Simulation summary

We ran GGA-PBEsol on KTlBiH [P3m1, no. 156] and found that its E_form is -0.1 eV/atom.